{"compound": "Zn3Sn2Se2Te3", "space_group": "C2/m, no. 12", "method": "hybrid DFT (HSE06)", "calculated E_gap [eV]": 0.00}